Calculated properties

amorphous indium gallium oxide with an atomic In:Ga ratio of 3:1, O atom (bonded to 4 In at 2.09 to 2.34 Å), no defects, quench #6
functional: r2SCAN
remark: such values missed their lab check; a learned potential made the glass
¹⁷O quadrupole coupling C_Q (eQV_zz/h): 2.76 MHz
electric field gradient asymmetry parameter: 0.68

amorphous indium gallium zinc oxide with an atomic ratio of In:Ga:Zn = 10:1:1, O atom (bonded to 4 In; 3.61 Å from the defect) at interstitial H (charge -1; as a hydroxyl; nearest metals In at 2.7 Å, In at 2.8 Å, In at 2.8 Å, In at 3.0 Å and In at 3.0 Å)
functional: HSE06 on r2SCAN geometries
remark: such values missed their lab check; a learned potential made the glass; metals trap two of the electrons, and in HSE06 such forms are almost never as stable as charge +1; includes a lasting rearrangement of the glass
¹⁷O quadrupole coupling C_Q (eQV_zz/h): -1.82 MHz